At the r2SCAN+D4 level, tetragonal ordered Ba0.8Sr0.2O (I4/m) (+2.25% shear strain between [110] and [001]) (remark: without LO-TO splitting) shows a top optical phonon of 311 cm⁻¹.
At the r²SCAN level, monoclinic FeNi2Te4 (iron nickel telluride) (C2/m) (+3% biaxial strain in the (001) plane, other dimensions held) (remark: without LO-TO splitting) shows a top optical phonon of 200 cm⁻¹.
At the HSE level, GaInBi2 (R3m) (remark: without LO-TO splitting) shows a top optical phonon of 177 cm⁻¹.
According to CHGNet 0.3.0 (machine-learned potential), tetragonal Sr2CuZnO4 (strontium copper zinc oxide) (P4/mmm) (remark: without LO-TO splitting) has a top optical phonon of 628 cm⁻¹.
According to PET-OMat-S (machine-learned potential), tetragonal NbPtSi2 (niobium platinum silicide) (P4/nmm) (on the lattice of NbNiSi2) (remark: without LO-TO splitting) has a top optical phonon of 377 cm⁻¹.
At the GGA-PBEsol level, monoclinic InGaAl2N3Sb (Pm) (remark: without LO-TO splitting) shows a top optical phonon of 789 cm⁻¹.
According to SevenNet-l3i5 (machine-learned potential), tetragonal Rh-Sn compound Rh3Sn (I4/mmm) (-3% biaxial strain in the (100) plane) (remark: without LO-TO splitting) has a top optical phonon of 201 cm⁻¹.
According to Stillinger-Weber (force field), monoclinic HgZnCdSe3 (mercury zinc cadmium selenide) (Cc) (-1% uniaxial strain along [010]) (remark: without LO-TO splitting) has a top optical phonon of 311 cm⁻¹.